DFT results

## Ti2FeLaO6 [I-42m], fixed LaFeSc2O6 cell
DFT-PBEsol results
mean nearest-neighbour distance: 2.086 Å
mean bond length between the Ti site and its 6 nearest neighbours: 2.009 Å

## SnHf3S8, freestanding sheet
DFT-PBE results
mean nearest-neighbour distance: 2.567 Å
geometric thickness (center to center of the outermost atoms): 2.925 Å
a: 7.349 Å
mean bond length between the Hf site and its 6 nearest neighbours: 2.565 Å

## NiFe3As4 [Pm], fixed Fe3NiP4 cell
DFT-PBEsol results
mean nearest-neighbour distance: 2.217 Å
average first-shell bond length around the As site: 2.332 Å

## RuZrSr2O6 [I4/m], -2.4% biaxial (100) strain at constant perpendicular cell length
DFT-PBE results
mean nearest-neighbour distance: 2.094 Å
d_min(Zr–first shell): 2.032 Å
largest Zr–ligand distance in the first coordination shell: 2.066 Å

## Si2N2O [Cmc21], -3% biaxial (001) strain at constant perpendicular cell length
DFT-PBEsol results
mean nearest-neighbour distance: 1.661 Å
d_min(O–first shell): 1.624 Å
largest O–ligand distance in the first coordination shell: 1.624 Å

## NiCoFe2 [P4/mmm], sheared by +1.5% between the [001] and [100] axes
DFT-PBEsol results
mean nearest-neighbour distance: 2.414 Å
d_min(Ni–first shell): 2.401 Å
largest Ni–ligand distance in the first coordination shell: 2.885 Å

## CuO [P42/mmc], sheared by +4.5% between the [110] and [001] axes
DFT-PBE results
mean nearest-neighbour distance: 1.952 Å
d_min(Cu–first shell): 1.952 Å
largest Cu–ligand distance in the first coordination shell: 1.965 Å

## Al4Ti [R-3m], fixed CoAl4 cell
DFT-PBE results
mean nearest-neighbour distance: 2.684 Å
mean bond length between the Ti site and its 6 nearest neighbours: 2.701 Å

## RbI [Pm-3m], on the lattice of KI
DFT-PBEsol results
mean nearest-neighbour distance: 3.661 Å
mean bond length between the Rb site and its 8 nearest neighbours: 3.661 Å

## AlInSc4N6 [Cm], sheared by +3.6% between the [100] and [010] axes
DFT-PBEsol results
mean nearest-neighbour distance: 2.147 Å
d_min(In–first shell): 2.212 Å
largest In–ligand distance in the first coordination shell: 2.348 Å

## HgGaSe2 [I222], on the lattice of InGaSe2
DFT-PBE results
mean nearest-neighbour distance: 2.695 Å
average first-shell bond length around the Hg site: 3.198 Å

## SnSi5Ge6 [P3m1], +3% biaxial (0001) strain at constant perpendicular cell length
DFT-r2SCAN results
mean nearest-neighbour distance: 2.454 Å
d_min(Sn–first shell): 2.582 Å
largest Sn–ligand distance in the first coordination shell: 2.667 Å

## Sn3Hf3N8 [P-6], fixed Ge3Sn3N8 cell
DFT-PBE results
mean nearest-neighbour distance: 1.990 Å
mean bond length between the Hf site and its 4 nearest neighbours: 2.002 Å

## Sb2STe2, sheet, +2.25% biaxial strain in its plane
DFT-PBEsol results
mean nearest-neighbour distance: 2.905 Å
geometric thickness (center to center of the outermost atoms): 6.923 Å
d_min(Sb–first shell): 2.706 Å
largest Sb–ligand distance in the first coordination shell: 3.142 Å

## Sn2AsBr [Pmn21], +2% biaxial (010) strain at constant perpendicular cell length
rev-vdW-DF2 results
mean nearest-neighbour distance: 2.791 Å
d_min(Br–first shell): 2.923 Å
largest Br–ligand distance in the first coordination shell: 2.923 Å

## AlGa4As4Sb [Imm2], -3.6% [001] uniaxial strain, lateral dimensions fixed
DFT-PBE results
mean nearest-neighbour distance: 2.485 Å
d_min(Sb–first shell): 2.599 Å
largest Sb–ligand distance in the first coordination shell: 2.599 Å

## Re2MoO9 [P4/mmm], on the lattice of W2MoO9
DFT-PBE results
mean nearest-neighbour distance: 1.903 Å
mean bond length between the Re site and its 6 nearest neighbours: 1.909 Å

## ZrMoN2 [P-3m1], +2% uniaxial strain along [1-100], other dimensions held
DFT-PBE results
mean nearest-neighbour distance: 2.242 Å
d_min(Zr–first shell): 2.315 Å
largest Zr–ligand distance in the first coordination shell: 2.319 Å

## CdSiAs2 [Aem2], fixed CdGeAs2 cell
DFT-r2SCAN results
mean nearest-neighbour distance: 2.438 Å
mean bond length between the Si site and its 4 nearest neighbours: 2.428 Å

## Al5CuMoTa [P4/mmm], -3% biaxial (001) strain at constant perpendicular cell length
DFT-r2SCAN results
mean nearest-neighbour distance: 2.597 Å
d_min(Ta–first shell): 2.597 Å
largest Ta–ligand distance in the first coordination shell: 2.869 Å

## Pb2Zn [I4/mcm], fixed ZnIn2 cell
DFT-PBE results
mean nearest-neighbour distance: 2.920 Å
mean bond length between the Pb site and its 15 nearest neighbours: 3.402 Å

## ZrMoSe2Te2 [Cm], +2% uniaxial strain along [001], other dimensions held
PBE+D3(BJ) results
mean nearest-neighbour distance: 2.660 Å
d_min(Se–first shell): 2.527 Å
largest Se–ligand distance in the first coordination shell: 2.645 Å

## ZrTe2, freestanding sheet, εxx = +1%, other strain components zero, x ∥ shortest lattice vector
DFT-PBEsol results
mean nearest-neighbour distance: 2.877 Å
geometric thickness (center to center of the outermost atoms): 3.613 Å
d_min(Te–first shell): 2.877 Å
largest Te–ligand distance in the first coordination shell: 2.882 Å

## KAsO2 [Pbcm], +2% biaxial (100) strain at constant perpendicular cell length
DFT-PBEsol results
mean nearest-neighbour distance: 1.995 Å
d_min(As–first shell): 1.712 Å
largest As–ligand distance in the first coordination shell: 1.873 Å